compound & space group & theory & ΔH_f [eV/atom] \\
\hline
CuGaY2 & Fm-3m, No. 225 & GGA-PBEsol & -0.4 \\
GeHfPt & P-62m, No. 189 & SevenNet-l3i5 (machine-learned potential) & -0.9 \\
InLaMgZn2 & I-4m2, No. 119 & PET-MAD-S 1.6 (machine-learned potential) & -0.5 \\
BiC2La6Sb & Fm-3m, No. 225 & GGA-PBEsol & -0.5 \\
ordered InP0.25As0.25Sb0.5 & Amm2, No. 38 & optPBE-vdW & -0.1 \\
AsGa2In5Sb6 & Cm, No. 8 & PET-OMat-S (machine-learned potential) & -0.1 \\
NiSc2 & Fd-3m, No. 227 & r²SCAN & -0.3 \\
Ag3CuO8Sc4 & Imm2, No. 44 & GGA-PBEsol & -2.4 \\